{"compound": "methylated a-SiO2 slab modeling SiOCH, bearing 2.8 Si-CH3 groups and 1.4 OH groups per nm²", "system": "reaction O-H* + Ru(EtCp)(NC4H4) → O-Ru(EtCp)* + pyrrole (Ru(EtCp)(NC4H4) = (ethylcyclopentadienyl)(pyrrolyl)ruthenium) at a full inhibitor layer of (dimethylamino)trimethylsilane (bound by SiMe3(NMe2) + H* → SiC3H9* + C2H7N; 0.7 per nm²), 1.45 nm² cell, gas at 10 Pa", "method": "transition-state theory on ωB97M-V//r²SCAN+rVV10", "remark": "not checked against measurements; from a constrained structure, not a true saddle; one patch of a glass that a learned potential made; the slab may have a lower form; the true top may be higher; with estimated vibrations", "Arrhenius activation energy of the surface reaction starting from the adsorbed state at 250 °C [eV]": 1.11, "log10(k/s⁻¹) from the adsorbed state at 250 °C": 1.1, "log10 of the reactive sticking probability at 250 °C": -15.3}